Calculated properties

- formation of cyclo[C(CH2CH3)CH2CH2CH2CHCH]* and H* from cyclo[C(CH2CH3)CH2CH2CH2CH2CH]* on the Ru(0001) facet: harmonic transition-state theory on r2SCAN+rVV10//rev-vdW-DF2 (remark: the same calculation in rev-vdW-DF2 missed its lab check on barriers) log10 of the rate constant of the forward reaction in s⁻¹ at 200 °C 12.7, log10 of the rate constant of the forward reaction in s⁻¹ at 300 °C 12.8, log10 of the rate constant of the forward reaction in s⁻¹ at 400 °C 12.8, log10 of the reverse rate coefficient in s⁻¹ per surface site at 300 °C, for unit coverages of the reacting species 6.0, log10 of the reactive uptake coefficient per gas-surface collision at T = 300 °C 0.0